{"compound": "NiPd3Ge2", "space_group": "Ibam", "method": "r2SCAN meta-GGA", "reflectivity for light of wavelength 450 nm [%]": 50, "reflectivity for light of wavelength 550 nm [%]": 52, "reflectivity for light of wavelength 633 nm [%]": 57, "reflectivity for light of wavelength 650 nm [%]": 59}
{"compound": "Ca2Nb2O7 (calcium pyroniobate)", "space_group": "P-1", "method": "r2SCAN meta-GGA", "stiffness coefficient c24 [GPa]": -6.4, "stiffness coefficient c25 [GPa]": -7.1, "stiffness coefficient c26 [GPa]": 7.6, "stiffness coefficient c34 [GPa]": 10.0, "stiffness coefficient c35 [GPa]": -4.4, "stiffness coefficient c36 [GPa]": -0.7}
{"compound": "K2TiOS2", "space_group": "C2/c", "method": "r2SCAN shifted to the HSE06 gap", "calculated onset energy in excess of the band gap E_g [eV]": 0.03, "direct optical absorption onset E_onset at 10 μm⁻¹ [eV]": 2.69, "α_dir(589 nm) [per μm]": 0.00, "photovoltaic efficiency limit of a 0.5 μm film from direct optical transitions [%]": 10.5}
{"compound": "Hf3ZrAs4", "space_group": "P3m1", "method": "r2SCAN meta-GGA", "perceptual lightness L*": 75, "CIELAB a*": 2, "CIELAB b* (+ yellow, − blue)": 12, "CIELAB chroma": 12}